InGaAl2N4 (space group Pmm2) by HSE06@PBE => calculated VBM–CBM gap 3.0 eV
cotunnite-type BaCl2, +0.75% biaxial strain in the (100) plane by HSE06@PBE => calculated VBM–CBM gap 6.4 eV